{"compound": "CuAu-ordered GaAlAs2", "space_group": "P-4m2", "system": "Cu-on-Ga substitution (CuGa), an ordered alloy", "method": "r²SCAN", "Bader charge of the Cu atom in charge state -1 [e]": 0.28, "Bader charge of the Cu atom in charge state -2 [e]": 0.22}
{"compound": "clean (110) surface of tungsten in comparison with amorphous HfO2 bearing 6.7 OH per square nanometer", "system": "initial uptake of WCl5 with no inhibitor, precursor at 10 Pa", "method": "transition-state theory on r²SCAN+rVV10 (no better than guessing on published processes)", "remark": "this method missed its lab check on sticking probabilities; first steps on ideal surfaces, not a film's selectivity; one patch of a glass that a learned potential made; this approach missed its lab check on selectivity; uptake on HfO2 may be too high; uptake on W(110) may be too high", "base-10 logarithm of the uptake rate on W(110) relative to HfO2 at 250 °C": 0.0, "base-10 logarithm of the uptake rate on W(110) relative to HfO2 at 400 °C": 0.0, "base-10 logarithm of the uptake rate on W(110) relative to HfO2 at 550 °C": 0.0}
{"compound": "GaN(0001), with OH on three in four of the top Ga atoms and H2O on the rest, after replacing 8.6 OH per nm² by Cl", "system": "1.05 nm² cell", "method": "r²SCAN+rVV10", "remark": "a rebuilt layer, which a real surface needn't reach; the polar slab has an unscreened field; the starting surface has a lower form", "initial-state mean Bader charge of the surface gallium atoms that go on to bond 1 added Cl [e]": 1.74, "Q_Bader (mean, after modification) of surface Ga bonded to 1 added Cl [e]": 1.67, "mean interatomic distance, prior to modification, along the Ga–N back bonds that stay intact, for surface Ga binding 1 added Cl [angstrom]": 1.941, "final mean length of surviving Ga–N back bonds at surface Ga coordinated by 1 added Cl [angstrom]": 1.941}
{"compound": "atomic N adsorbed on bare Cu(100)", "system": "coverage 0.99 per nm²", "method": "r²SCAN+rVV10", "length of the shortest adsorbate-to-surface N-Cu bond [angstrom]": 1.89}
{"compound": "cubic Si", "space_group": "Fd-3m", "system": "in shear on (111) along [1-10], other stresses relaxed", "method": "r²SCAN", "G (small strain) [GPa]": 61}
{"compound": "RhCl3 on the mixed aluminum/rhodium-terminated RhAl (110) surface", "method": "detailed balance with unit sticking on rev-vdW-DF2", "remark": "this method missed its lab check on binding energies; some starts fell apart, so it may be short-lived", "log10 of the rate constant for desorption in s⁻¹ at 200 °C": -30.7, "log10 of the rate constant for desorption in s⁻¹ at 300 °C": -22.3, "log10 of the rate constant for desorption in s⁻¹ at 400 °C": -16.4}
{"compound": "a regular Al-O bond near the interface of amorphous Al2O3 on β-Ga2O3(-201)", "system": "1.7 Å into the amorphous Al2O3 from interface 1, total charge 0, reaction: among the atoms of Al-O + H2, a step that breaks Al-O and forms Al-H", "method": "r²SCAN + transition-state theory with a kT/h prefactor", "remark": "one path at one site in one model; a more direct path may be much lower; an end point may not be fully relaxed; not checked against measurements", "common logarithm of the zero-point-corrected back-reaction rate in s⁻¹ at 125 °C": 9.2, "common logarithm of the zero-point-corrected back-reaction rate in s⁻¹ at 400 °C": 10.9}
{"compound": "missing silicon atom near the interface of pseudomorphic Si0.5Ge0.5 on Si(001)", "system": "7.7 Å into the Si0.5Ge0.5 from interface 1, at a site bonded to 2 Ge + 2 Si", "method": "TASK", "remark": "one site in one model; the same calculation in HSE06 missed its lab check", "effective correlation energy U (negative for negative-U behavior), charge state -1 [eV]": 0.28}